compound; case; functional; remark; result
Si3Ge (P-4m2) with Tl on 3.12% of the Ge sites (3.8×10²⁰ cm⁻³); ordered alloy, periodic array of neutral dopants, at the undoped r2SCAN lattice, no spin-orbit coupling; LAK on r2SCAN geometries; not checked against measurements; "depth of the Fermi level below the VBM 0.170 eV; height of the conduction-band minimum (CBM) above the Fermi energy 0.927 eV"
F-43m GaSb containing 2.7×10²⁰ cm⁻³ of Mg_Ga defects (1.56% of Ga sites); periodic array of neutral dopants, at the undoped r2SCAN+rVV10 lattice, no spin-orbit coupling; TASK on r2SCAN geometries; not checked against measurements; "valence band maximum minus Fermi energy for the pristine crystal with an equal number of holes in the rigid-band picture 0.175 eV; N(E_F) of the undoped host with rigid bands at the same hole concentration 2.5e+21 per eV per cm³"
crystalline GaAlAs2 (P-4m2) with 6.8×10²⁰ cm⁻³ of C impurities at 3.12% As-site occupancy; ordered alloy, periodic array of neutral dopants, at the undoped r2SCAN lattice, no spin-orbit coupling; HSE06 on r2SCAN geometries; not checked against measurements; ε_v − ε_F for the undoped host with a jellium background at matched hole concentration 0.200 eV
crystalline InAlP2 (P-4m2) with 3.4×10²⁰ cm⁻³ of Cd impurities at 3.12% In-site occupancy; ordered alloy, periodic array of neutral dopants, at the undoped r2SCAN lattice, no spin-orbit coupling; r²SCAN; not checked against measurements; "valence band maximum minus Fermi energy for the pristine crystal with an equal number of holes in the rigid-band picture 0.151 eV; N(E_F) of the undoped host with rigid bands at the same hole concentration 4.2e+21 per eV per cm³"
F-43m InP containing 3.1×10²⁰ cm⁻³ of Ca_In defects (1.56% of In sites); periodic array of neutral dopants, at the undoped r2SCAN+rVV10 lattice, no spin-orbit coupling; TASK on r2SCAN geometries; not checked against measurements; "valence band maximum minus Fermi energy for the pristine crystal with an equal number of holes in the rigid-band picture 0.116 eV; N(E_F) of the undoped host with rigid bands at the same hole concentration 4e+21 per eV per cm³"
F-43m InSb containing 4.5×10²⁰ cm⁻³ of Mg_In defects (3.12% of In sites); periodic array of neutral dopants, at the undoped r2SCAN+rVV10 lattice, no spin-orbit coupling; TASK on r2SCAN geometries; not checked against measurements; "depth of the Fermi level below the VBM 0.203 eV; height of the conduction-band minimum (CBM) above the Fermi energy 0.688 eV"
F-43m ZnSe containing 3.4×10²⁰ cm⁻³ of Na_Zn defects (1.56% of Zn sites); periodic array of neutral dopants, at the undoped r2SCAN lattice, no spin-orbit coupling; r²SCAN; not checked against measurements; ε_v − ε_F for the undoped host with a jellium background at matched hole concentration 0.091 eV
F-43m AlSb containing 5.4×10²⁰ cm⁻³ of Be_Al defects (3.12% of Al sites); periodic array of neutral dopants, at the undoped r2SCAN+rVV10 lattice, no spin-orbit coupling; HSE06 on r2SCAN geometries; not checked against measurements; ε_v − ε_F for the undoped host with a jellium background at matched hole concentration 0.180 eV